Computed values

RPBE//rev-vdW-DF2 gives the reaction CH3CH2OH* → CH3CH2O* + H* on Mo(110) precovered with 4.5 N(CH3)2 per nm² (1.12 nm² cell) (remark: the layer rearranges into a higher form than its reference, and a lower one may exist) an activation energy of the reverse reaction from the separately adsorbed products of 1.47 eV. rev-vdW-DF2 gives CH3OH* + O* → CH3O* + OH* on Ru(10-15) (8.9 O/nm² precoverage) (1.35 nm² cell) (remark: this method missed its lab check on clean surfaces' barriers; the layer rearranges into a higher form than its reference, and a lower one may exist; the search may have missed a lower arrangement of the layer; the top lies below the separated reactants or products) an activation energy of the reverse reaction from the separately adsorbed products of 0.23 eV and a ΔETS relative to the clean surface (gas-phase reference for both) of 0.65 eV. optB88-vdW//rev-vdW-DF2 gives the formation of 2 O* from surface-bound O2 on the (211) facet of Rh with 1.7 Cp rings per nm² already adsorbed (1.78 nm² cell) (remark: the same calculation in rev-vdW-DF2 missed its lab check on clean surfaces' barriers; the search may have missed a lower arrangement of the layer) an activation energy of the reverse reaction from the separately adsorbed products of 2.62 eV. r2SCAN+rVV10//rev-vdW-DF2 gives the reaction Si3H8* → SiH3SiH2* + SiH3* on Ni-terminated δ-Ni2Si(100) (axes b < a < c) precovered with 2.9 CH2CHCH2 per nm² (1.05 nm² cell) (remark: the same calculation in rev-vdW-DF2 missed its lab check on clean surfaces' barriers; the layer rearranges into a higher form than its reference, and a lower one may exist; an adsorbate has partly split) an activation energy of the reverse reaction from the separately adsorbed products of 1.60 eV. rev-vdW-DF2 gives H transfer to the surface (Si3H8* → SiH3SiHSiH3* + H*) on the Si-terminated Mo3Si(110) slab with a preadsorbed Cl layer of 8.9 atoms nm⁻² (1.35 nm² cell) (remark: this method missed its lab check on clean surfaces' barriers; the layer rearranges into a higher form than its reference, and a lower one may exist; the saddle has no imaginary mode on a rigid slab; the barrier may be too low, as DFT didn't follow the whole path; the saddle is mainly another motion than the bond's breaking) an activation energy of the reverse reaction from the separately adsorbed products of 1.82 eV. RPBE//rev-vdW-DF2 predicts that the elementary step SiH3CH3* → CH3* + SiH3* on NiSi(111) (Ni/Si termination) precovered with 1.9 acetylacetonate per nm² (1.54 nm² cell, acac: acetylacetonate) (remark: only an estimate, as no saddle converged) has an activation energy of the reverse reaction from the separately adsorbed products of 2.49 eV and a transition-state level on the energy profile, with the gas-phase reactant as zero of 2.01 eV.